Y-Zn-Sn compound YZnSn2 (space group P4/nmm, No. 129), (100) surface plane, 4.3 Å film by optB88-vdW (remark: doubtful: it includes the strain energy of another functional's geometry) → specific surface energy 1.05 J/m2